According to PBE, LaIrGe [P-6m2] has a density of 9.84 g/cm³, an energy above competing phases of 56 meV/atom, a cohesive energy of 5.88 eV/atom and a states at Fermi level of 1.11 per eV per atom. At the r²SCAN+rVV10 level, LaF3 [R-3c] shows a density of 5.90 g/cm³, an energy above competing phases of 157 meV/atom and a cohesive energy of 6.10 eV/atom. When LaF3 (P-3c1) is measured, the cohesive energy is 6.13 eV per atom (heats of formation). When LaF3 (hexagonal, P-3c1) is measured, the density is 5.94 g/cm³. According to optB86b-vdW, K2PdPt [P-4m2] has a density of 4.79 g/cm³ and a states at Fermi level of 0.68 per eV per atom. According to PBE, CsAg2As [R-3m] has a density of 5.56 g/cm³, an energy above competing phases of 143 meV/atom, a cohesive energy of 2.30 eV/atom and a states at Fermi level of 0.20 per eV per atom. According to r²SCAN, LiLuMgN2 [#10] has a density of 6.75 g/cm³, an energy above competing phases of 70 meV/atom and a cohesive energy of 4.66 eV/atom. At the r²SCAN+rVV10 level, WSeS [#160] shows a density of 8.46 g/cm³, an energy above competing phases of 8 meV/atom and a cohesive energy of 5.48 eV/atom. According to r²SCAN+rVV10, TlPb2YTe4 [P2/m] has a density of 7.50 g/cm³ and a cohesive energy of 3.67 eV/atom. At the r²SCAN level, Ba2PdSiC6 [#187] shows a density of 4.92 g/cm³, an energy above competing phases of 9 meV/atom, a cohesive energy of 6.18 eV/atom and a states at Fermi level of 0.31 per eV per atom. According to r²SCAN+D4, HfAsI [#11] (spin polarization neglected) has a density of 6.89 g/cm³. According to r²SCAN, NiHgIn4 [#65] (spin polarization neglected) has a density of 8.46 g/cm³, a cohesive energy of 2.51 eV/atom and a states at Fermi level of 0.296 per eV per atom. At the r²SCAN level, HfNb6Pt [#99] shows a density of 10.71 g/cm³, an energy above competing phases of 62 meV/atom, a cohesive energy of 6.57 eV/atom and a states at Fermi level of 0.89 per eV per atom. According to r²SCAN, NdTc6Si2 [#139] has a density of 9.03 g/cm³, an energy above competing phases of 81 meV/atom and a states at Fermi level of 0.61 per eV per atom. According to r²SCAN, AuCdPb [#216] has a density of 11.34 g/cm³, an energy above competing phases of 2 meV/atom, a cohesive energy of 2.58 eV/atom and a states at Fermi level of 0.33 per eV per atom. At the r²SCAN level, RbK2TbCl6 [#146] shows a density of 2.65 g/cm³ and an energy above competing phases of 19 meV/atom. At the r²SCAN level, Na2ScIO6 [R-3] shows a density of 4.47 g/cm³, an energy above competing phases of -47 meV/atom and a cohesive energy of 4.26 eV/atom. According to r²SCAN+rVV10, sulphotsumoite (Bi3Te2S) has a density of 7.80 g/cm³, an energy above competing phases of 4 meV/atom, a cohesive energy of 2.90 eV/atom and a states at Fermi level of 0.03 per eV per atom. As measured, it has a density of 8.03 g/cm³ (sulphotsumoite, from X-ray cell). At the r²SCAN level, Ag9Au7S8 [#166] shows a density of 8.75 g/cm³, an energy above competing phases of -13 meV/atom and a cohesive energy of 3.20 eV/atom. According to r²SCAN, KCeNi2P2 [#164] has a density of 5.05 g/cm³, an energy above competing phases of 46 meV/atom, a cohesive energy of 4.36 eV/atom and a states at Fermi level of 0.37 per eV per atom. According to r²SCAN, AlSi6P [R3m] has a density of 2.30 g/cm³ and an energy above competing phases of 174 meV/atom. According to r²SCAN, CsCl-type MgRh [#221] has a density of 7.16 g/cm³, an energy above competing phases of -75 meV/atom, a cohesive energy of 4.04 eV/atom and a states at Fermi level of 0.45 per eV per atom. At the PBEsol level, Nd4Ti3O12 [R-3] shows a density of 6.81 g/cm³. At the r²SCAN+rVV10 level, Rb2PtP2 [Cmcm] shows a density of 5.40 g/cm³, an energy above competing phases of 248 meV/atom, a cohesive energy of 3.35 eV/atom and a states at Fermi level of 0.69 per eV per atom. According to r²SCAN+rVV10, Hg2ZnCl4 [#62] has a density of 4.89 g/cm³, an energy above competing phases of 94 meV/atom and a cohesive energy of 2.14 eV/atom. At the PBEsol level, Pt3SnP [#99] shows a density of 13.69 g/cm³ and a states at Fermi level of 0.37 per eV per atom.